{"compound": "Au4Ti", "space_group": "C2/m, #12", "system": "Ag substituting for Au (Ag(Au)), 1-in-24 replacement", "method": "GGA-PBE", "remark": "doubtful", "density of states within about 0.4 eV of the Fermi energy [states/eV per atom]": 0.489}